Simulation summary

formula; system; functional; remark; lowest single-hop barrier (charge -2, the spare oxide ion moves on) [eV]
interstitial O in amorphous Ga-Zn-O with an Ga/Zn atomic ratio of 5/1; mean over 7 sites with 2 Ga + 1 Zn around the defect's anion; HSE06; "a learned potential made the glass; not checked against measurements; a lower hop is often missed"; 1.05